Calculated properties

Q: What does DFT (PBEsol) give for NbCuZn (P-6m2) (on the lattice of NbIrZn) (remark: doubtful)?
A: The in-plane Drude plasma frequency is 3.120 eV.

Task: estimate the DFT (r2SCAN) result for Ba3CaO4 (Cmmm).
Answer: mean atomic volume 19 A^3/atom

Task: estimate the DFT (PBEsol) result for InAl3Sb4 (I-42m) (+1% biaxial strain in the (100) plane) (remark: without LO-TO splitting).
Answer: highest-frequency Γ mode without LO–TO splitting 320 1/cm

Task: estimate the DFT (PBEsol) result for CaAgZnAl₂ (Imm2, #44).
Answer: E_form -0.2 eV atom⁻¹

Task: estimate the DFT (r2SCAN) result for Mg₄IrCuIn₂ (P6̄m2, #187).
Answer: E_form -0.2 eV atom⁻¹

Task: estimate the SG4 result for Ta₃W₂Mo (P4/mmm, #123).
Answer: density of electronic states g(E) within roughly 0.2 eV on either side of the Fermi level 0.716 states/eV per atom

Q: What does r2SCAN-L give for Ti₄IrRh (P4/mmm, #123)?
A: The mean atomic volume is 15 A^3/atom.

Task: estimate the PET-OMat-S (machine-learned potential) result for LiSbSe₂ (R3̄m, #166).
Answer: E_form -0.6 eV atom⁻¹